First-principles data

- NbSSe, two-dimensional crystal: GFN1-xTB (tight binding) electronic DOS in a window of about ±0.2 eV centered on the Fermi energy 1.535 states/eV per atom, mean 2D Young's modulus 37.86 N/m
- γ-TiCu (P4/nmm), under 12 GPa: DFT (r2SCAN) electronic DOS in a window of about ±0.2 eV centered on the Fermi energy 0.536 states/eV per atom, average electron speed at the Fermi level 4.079 10⁵ m/s
- Hg2PbSnS4 (Cmmm): DFT (PBE) electronic DOS in a window of about ±0.2 eV centered on the Fermi energy 0.251 states/eV per atom
- γ′-Pt₃Al, -1.6% equibiaxial strain in (001): AM05 electronic DOS in a window of about ±0.2 eV centered on the Fermi energy 0.671 states/eV per atom, average electron speed at the Fermi level 3.886 10⁵ m/s